Computed values

According to r²SCAN+U, Ca2BiCrO6 [No. 11] (at 300 K) has an intragranular κ_lat along the a axis (grain size 100 nm) of 2.4 W/mK, a grain-interior phonon thermal conductivity parallel to b at 100 nm grain size of 3.0 W/mK and an intragranular κ_lat along the c axis (grain size 100 nm) of 2.6 W/mK. According to r²SCAN+SOC, CoPSe [P21/c] (remark: The undoped crystal's own electrons and holes change the coefficient by 10 μV/K or more up to 10¹⁹ per cm³ at 600 K and up to 10²⁰ at 900 K, and the second set's often at heavier doping and lower temperature too. Those values hang on the gap, and on giving electrons and holes the same relaxation time. r2SCAN usually makes a gap too narrow. HSE06 gives these bands a gap of 0.92 eV) has an electrical conductivity per relaxation time σ/τ of the undoped material at 300 K of 0.012 ×10¹⁸ per Ω m s, an electrical conductivity per relaxation time σ/τ of the undoped material at 600 K of 0.51 ×10¹⁸ per Ω m s and an electrical conductivity per relaxation time σ/τ of the undoped material at 900 K of 2.3 ×10¹⁸ per Ω m s. At the DFT-r2SCAN level, columbite-type zinc metavanadate (at 600 K) shows a κph of 2.2 W/mK, a lattice contribution to thermal conductivity in the isotopically pure limit of 2.2 W/mK, a lattice contribution to the thermal conductivity with 100 nm grains of 2.1 W/mK, a phononic thermal diffusivity of 0.58 mm²/s, a volumetric heat capacity at constant volume of 3.76 MJ/(m³ K) and an anharmonic phonon line width in % of frequency (heat-capacity-weighted average) of 6.3. At the DFT-HSE06 level, SrCaMgP2 [No. 36] shows an electronic part of the relative permittivity (εel) of 6.89, a real part of the refractive index of 2.63, a birefringence of 0.014, a R (below Eg) of 0.201 and an electronic polarizability of 19.5 Å³ per formula unit.